r²SCAN+rVV10 run on OH-terminated monoclinic ZrO₂(1̄11) (4.5 bridging OH nm⁻²), band of the bend of OH bonded to Hf and Zr (mixed with the Hf-O stretch of O bonded to Hf and Zr; bend of OH bonded to Zr; the 2nd highest in wavenumber of 3 such; one mode per cell) at the reacting site after the step O-HfCl3* + H2O → O-HfCl2(OH)* + HCl (earlier: HfCl4 binds at O-H and loses Cl as HCl), 1.3 nm² surface cell (remark: the product may have lower forms) finished: share of the named motion in the band = 38 %
r²SCAN+rVV10 run on bare iridium (111) substrate, band of the rock of CH3 bonded to N (mixed with the antisymmetric N-C stretch of CH3 bonded to N; the 3rd highest in wavenumber of 4 such; 5 modes per cell) at the reacting site after the step Hf(NMe2)4 → Hf(NMe2)3* + NMe2*, 1.0 nm² surface cell (remark: the product may have lower forms) finished: share of the named motion in the band = 76 %
r²SCAN+rVV10 run on β-Si₃N₄(0001) surface terminated with 6.0 NH₂ and 6.0 NH per nm², band of the wag of NH2 bonded to Si (mixed with the bend of NH bonded to two Si; one mode per cell) at the reacting site after the step Ru(chd)(CO)3 → Ru(chd)(CO)2* + CO (chd = 1,3-cyclohexadiene), 1.5 nm² surface cell (remark: the product may have lower forms; less sure, as it couples to atoms that were held) finished: share of the named motion in the band = 35 %
r²SCAN+rVV10 run on SiO₂(101) (α-cristobalite, 4.9 single silanols/nm²), band of the Hf-Cl stretch of Cl bonded to Hf (mixed with the skeletal bend at Ge bonded to four O; the lower in wavenumber of 2 such; one mode per cell) at the reacting site after the step Ge-O-H* + HfCl4 → Ge-O-HfCl3* + HCl (earlier: GeCl4 binds at O-H and loses Cl as HCl, then H2O replaces the grafted group's Cl with OH, releasing HCl (three times)), 1.6 nm² surface cell (remark: the product may have lower forms; less sure, as it couples to atoms that were held) finished: share of the named motion in the band = 50 %
r²SCAN+rVV10 run on hydroxylated monoclinic HfO₂(1̄11) with terminal and bridging OH densities of 2.3 and 2.3 nm⁻² respectively, band of the torsion of OH bonded to Hf (mixed with the motion of the slab's own bonds; one mode per cell) at the reacting site before the step O-H* + TaCl5 → O-TaCl4* + HCl, 1.3 nm² surface cell (remark: less sure, as it couples to atoms that were held) finished: share of the named motion in the band = 63 %
r²SCAN+rVV10 run on bare ruthenium (0001) substrate, band of the rock of CH2 bonded to C and two Ru (the 3rd highest in wavenumber of 3 such; one mode per cell) at the reacting site after the step Et* → CH2=CH2* + H* (earlier: Et is adsorbed alone), 1.0 nm² surface cell (remark: the product may have lower forms) finished: share of the named motion in the band = 77 %